Calculated properties

According to HSE06+D3, rhombohedral Zr$_{3}$SeS$_{5}$ in No. 146 (+1% biaxial strain in the (0001) plane) has a strain normal to the (0001) plane of -0.397 %.

At the DFT-r2SCAN level, ZnAlAsSe in R3m (-0.5% biaxial strain in the (0001) plane) shows a strain normal to the (0001) plane of 0.267 %.